First-principles data

| compound | space group | case | method | remark | result |
|---|---|---|---|---|---|
| Bi3Rb2 | Fmmm | neutral Bi vacancy defect (Vac_Bi) (6-fold site), 30-atom supercell | LDA | - | DOS within ~0.4 eV of EF 0.496 states/eV per atom |
| titanium monoaluminide(10-10) surface | P-3m1 | slab thickness = 5.1 Å | r²SCAN | - | DOS within ~0.2 eV of EF 1.185 states/eV per atom |
| Al3GaIn2Te6 | - | 2D form | revPBE | doubtful: it includes the strain energy of another functional's geometry | mixing enthalpy ΔH_mix with respect to GaAlTe2 and InAlTe2 in the same 2D structure -0.728 meV atom⁻¹ |
| LaY(11-20) surface | P-6m2 | slab thickness = 8.9 Å | PBE | - | workfunction 2.9 eV |